{"formula": "ordered Cd0.1Zn0.9", "sg": "Amm2, #38", "case": "+1.5% biaxial strain in the (001) plane", "xc": "r2SCAN", "remark": "doubtful", "energy relative to the unstrained structure [meV atom⁻¹]": 2.513}